DFT results

r2SCAN run on titanium disilicide (TiSi₂) [Cmcm, #63], Cl at an interstitial site, preferred site, Cl with 4 Si and 3 Ti as neighbors, host Si displaced from regular lattice positions finished: shortest Cl-Si interatomic distance = 2.12 Å, shortest Cl-Ti interatomic distance = 2.28 Å, off-center displacement of Cl from the vacancy at the nearest ideal Si site = 1.09 Å